Simulation summary

formula; space group; case; theory; remark; result
Cd3Zn2SeS3Te; Cm; -; r2SCAN meta-GGA; -; formation energy -0.77 eV/atom
Hg4SeTe3; Pmm2; -; DFT (PBEsol); "metallic, and in good metals electrons carry most of the heat; the lattice part leaves out scattering by electrons, so may be too high"; "lowest optical phonon at the zone centre (negative if imaginary) 17.38 cm⁻¹; mean lattice thermal conductivity at 300 K 1.005 W/(m K); mean lattice thermal conductivity at 300 K with a single isotope of each element 1.006 W/(m K)"
monoclinic In2GaAlP3Sb; Cm, monoclinic; biaxial ε∥ = +1%, (001) plane; PET-OMAD-S (machine-learned potential); -; volume 24.9 Å³/atom
AlB3P2Sb2; Cmm2; -; r2SCAN-L; -; volume 17.1 Å³/atom
monoclinic MgZn5S2Se4; Cm, monoclinic; uniaxially strained by -1% along [001]; DFT (PBEsol); -; static dielectric constant 9.2
orthorhombic CaLaNi2Si4; Amm2, orthorhombic; 2 GPa; r2SCAN meta-GGA; -; density of states within about 0.2 eV of the Fermi level 0.392 states/eV per atom
monoclinic ZnSiPSb; Cc, monoclinic; biaxial ε∥ = -0.75%, (001) plane; r2SCAN meta-GGA; without LO-TO splitting; highest zone-center phonon frequency 461 cm-1
tetragonal MgCu2PbTe4; I-42m, tetragonal; -; DFT-LDA; -; lowest optical phonon at the zone centre (negative if imaginary) 38.02 cm⁻¹
NbCoMo4; Cmm2; on the lattice of NbWMo4; SevenNet-l3i5 (machine-learned potential); without LO-TO splitting; highest zone-center phonon frequency 196 cm-1
orthorhombic Ta2ZrTiN4; Cmmm, orthorhombic; cell parameters taken from Hf2ZrTiN4; LAK; -; calculated band gap 0.00 eV
orthorhombic MgGa2S4 (magnesium thiogallate); Cmcm, orthorhombic; -; SevenNet-0 (machine-learned potential); -; "shear modulus (Hill average) 30.13 GPa; Young's modulus (Hill average) 79.86 GPa; Poisson's ratio (Hill average) 0.325; longitudinal speed of sound in a polycrystal 5.515 km/s; transverse speed of sound in a polycrystal 2.806 km/s; elastic Debye temperature 356.6 K"
rhombohedral LaPt2Si; R-3m, rhombohedral; -; r2SCAN+SOC; -; "density of states within about 0.2 eV of the Fermi level 0.418 states/eV per atom; mean Fermi velocity 5.938 10⁵ m/s"
monoclinic AuGeAs2; C2/m, monoclinic; biaxial ε∥ = +2%, (100) plane; r2SCAN meta-GGA; -; volume 20.9 Å³/atom
tetragonal SrFeCoSi2; I-4m2, tetragonal; biaxial ε∥ = +0.75%, (001) plane; DFT-LDA; -; density of states within about 0.2 eV of the Fermi level 0.575 states/eV per atom
orthorhombic TaAl2W6Ti3; Imm2, orthorhombic; -; vdW-DF; doubtful: it includes the strain energy of another functional's geometry; energy of mixing from TaW2Ti and AlW2Ti in the Imm2 structure 15.92 meV/atom
3R-niobium disulfide; -; biaxial ε∥ = +1%, (0001) plane; GFN1-xTB (tight binding); doubtful: it relaxed to a cell whose proportions differ from the given one's by over 8%; volume 16.2 Å³/atom
tetragonal BaPtZn2Ga; I4mm, tetragonal; -; HSEsol; -; volume 21.1 Å³/atom
BaSr2Sb2; P-3m1; -; PBEsol+D3; -; calculated band gap 0.78 eV
SnGeSe4; C2; -; MACE-MPA-0 (machine-learned potential); -; volume 30.9 Å³/atom
Sr4PbS5; I4/m; -; MACE-MPA-0 (machine-learned potential); -; lowest optical phonon at the zone centre (negative if imaginary) 29.73 cm⁻¹
Sr6S5Se; C2/m; -; PET-MAD-S 1.6 (machine-learned potential); -; volume 28.2 Å³/atom
trigonal SrZnAsH; P3m1, trigonal; -; MGGAC; -; calculated smallest direct gap 2.481 eV
monoclinic PbSi4O9; C2, monoclinic; -; HSE06 hybrid DFT; -; formation energy -2.59 eV/atom
orthorhombic BeZn2O3; Cmc21, orthorhombic; -; HSE06+BSE; -; refractive index at 589 nm with excitons 1.952